First-principles data

r2SCAN+rVV10 run on single Au adatom at a square-microfacet (A-type) step on the Ru(0001) surface (remark: this method missed its lab check on metal adatoms; the slab's magnetism may be an artefact) finished: adatom adsorption energy at the lower step edge, referenced to the isolated atom (negative if bound) = -4.494 eV
RPBE run on single Al adatom at a B-type step on Al(111) with Ti in every other edge site (remark: the same calculation in r2SCAN+rVV10 missed its lab check on metal adatoms; the slab's magnetism may be an artefact; the added element's arrangement is assumed) finished: adatom adsorption energy at the lower step edge, referenced to the isolated atom (negative if bound) = -3.166 eV
GGA-PBEsol run on isolated Sb adatom at a close-packed step edge of Pt(100) (remark: not checked against measurements) finished: adatom adsorption energy at the lower step edge, referenced to the isolated atom (negative if bound) = -5.895 eV
r2SCAN+rVV10 run on single Zn adatom at a square-microfacet (A-type) step on the Pd(111) surface (remark: this method missed its lab check on metal adatoms; the slab's magnetism may be an artefact) finished: adatom adsorption energy at the lower step edge, referenced to the isolated atom (negative if bound) = -3.053 eV
r2SCAN+rVV10 run on single Bi adatom at a square-microfacet (A-type) step on the Ag(111) surface (remark: this method missed its lab check on metal adatoms) finished: adatom adsorption energy at the lower step edge, referenced to the isolated atom (negative if bound) = -3.335 eV
r2SCAN+rVV10 run on isolated Bi adatom at a close-packed step edge of W(110) (remark: this method missed its lab check on metal adatoms; the slab's magnetism may be an artefact) finished: adatom adsorption energy at the lower step edge, referenced to the isolated atom (negative if bound) = -4.872 eV
RPBE run on a single Mg adatom at a B step (with a triangular microfacet) of Rh(111) (remark: the same calculation in r2SCAN+rVV10 missed its lab check on metal adatoms) finished: adatom adsorption energy at the lower step edge, referenced to the isolated atom (negative if bound) = -2.657 eV
r2SCAN+rVV10 run on isolated Rh(ads) at step B (triangular microfacet) of Hf(0001) (remark: this method missed its lab check on metal adatoms; the slab's magnetism may be an artefact) finished: adatom adsorption energy at the lower step edge, referenced to the isolated atom (negative if bound) = -7.346 eV
r2SCAN+rVV10 run on a single Ag adatom at a close-packed step of Ir(100) (remark: this method missed its lab check on metal adatoms) finished: adatom adsorption energy at the lower step edge, referenced to the isolated atom (negative if bound) = -3.746 eV